Formula & Symmetry & System & Method & Remark & Result \\
\hline
tetragonal SmCoSb2(100) & P4/nmm & 4.3 Å thick & DFT (r2SCAN) & - & magnetization M 1.83 μB/atom \\
trigonal NaGeBiTe3 & P3m1 & - & MACE-MPA-0 (machine-learned potential) & without LO-TO splitting & highest Γ-point phonon frequency 160 cm⁻¹ \\
tetragonal Cs2RhF4Cl2 & I4/mmm & - & WC & - & max. atomic spin moment ms 0.679 Bohr magnetons \\
rhombohedral HfZr2S6 & R-3 & sheet, 2-layer slab & N12-SX & - & calculated minimum direct band gap 2.520 eV \\
tetragonal BaZn2AsSb(100) & P4/nmm & 7.3 Å thick & DFT (r2SCAN) & - & DOS near EF (about ±0.2 eV) 0.381 states/eV per atom \\
Ta2Al3 & Fdd2 & - & DFT (PBEsol) & - & DOS near EF (about ±0.2 eV) 0.585 states/eV per atom \\
orthorhombic TaCoSi & Pnma & - & optB88-vdW & - & DOS near EF (about ±0.4 eV) 0.463 states/eV per atom \\
NaO & Immm & (010) surface, 12.1 Å film & DFT (PBEsol) & - & EA 2.35 eV \\
orthorhombic Hf3PdNiSi3 & Amm2 & neutral antisite palladium on the hafnium sublattice (next to 6 Hf, 4 Pd and 5 Si), relative to the pure elements, supercell of 48 atoms & MACE-MPA-0 (machine-learned potential) & - & ΔEf 1.16 eV \\
Zr5NiSb3 & P63/mcm & Au substituting for Ni, 1 in 4 & hybrid DFT (HSE06) & - & substitution energy E_sub -0.21 eV \\
cubic Sr4TaTi3O12 & Im-3m & - & HISS & - & DOS near EF (about ±0.4 eV) 0.152 states/eV per atom \\
Y5Ge4 & C2/m & - & DFT (r2SCAN) & - & DOS near EF (about ±0.4 eV) 0.544 states/eV per atom \\
CuHgF5 & P-1 & Br substituting for F (next to 2 Cu), 1 in 20 & LC-ωPBE & doubtful & calculated largest spacing between adjacent energy levels near the Fermi level 6.874 eV; calculated electronic gap between occupied and empty levels 6.874 eV \\
triclinic Mg2CuAs2O8 & P-1 & neutral interstitial fluorine, simulation box of 26 atoms & DD-r2SCANH & doubtful & calculated largest spacing between adjacent energy levels near the Fermi level 3.451 eV \\
Ca3CoIn3Sn2 & P-62m & Mg substituting for Sn, 1 in 6 & DFT (r2SCAN) & - & substitution energy E_sub 0.98 eV \\
V2WSi2 & P4/mbm & - & DFT (r2SCAN) & - & DOS near EF (about ±0.2 eV) 0.699 states/eV per atom \\